We ran r2SCAN+rVV10 on a surface N atom (bonded to 2 H and Si, and to Al of the adsorbate; donating an H bond to N; level with the adsorbate-free surface's top heavy atom) beside intact adsorbed AlMe2Cl on (0001)-oriented β-Si₃N₄ with surface concentrations of 6.0 × 10¹⁴ NH₂/cm² and 6.0 × 10¹⁴ NH/cm² (coverage 0.67 per nm²) and found that its shortest N–H bond length is 1.02 Å, its maximum bond distance r_max(N–H) is 1.03 Å, its N-Si bond distance is 1.79 Å, its substrate–adsorbate bond distance d(N–Al) is 1.99 Å and its H···N distance of the donated hydrogen bond is 1.94 Å.